Calculated properties

clean InN(0001)-2×2 with In adatoms, neutral Sn atom on In's site, 1.30 nm² cell / rev-vdW-DF2//r2SCAN+rVV10 (remark: r2SCAN+rVV10 missed its lab check; the polar slab has an unscreened field) / segregation energy from the fifth atomic layer to an adatom's place (negative if favourable) -0.23 eV / segregation energy from the fifth atomic layer to the top atomic layer (a site that bears an adatom) (negative if favourable) -0.53 eV / segregation energy from the fifth atomic layer to the third atomic layer (negative if favourable) -0.20 eV